We ran RPBE//rev-vdW-DF2 on HCO* → CO* + H* on Mo(110) (remark: not checked against measurements) and found that its reaction energy with each species adsorbed separately is -0.27 eV.

We ran r²SCAN+rVV10//rev-vdW-DF2 on the reaction CH3C(C)C(CH2)O* → CH3C(C)C(CH)O* + H* on Ru(0001) (remark: not checked against measurements) and found that its reaction energy with each species adsorbed separately is 0.07 eV.